C1 Ta1 V2 (space group P4/nmm) by r²SCAN => volume 13 Å³/atom
Cd1 I2(116) surface (space group I-42d) by r²SCAN+rVV10 => surface energy 0.3 J/m2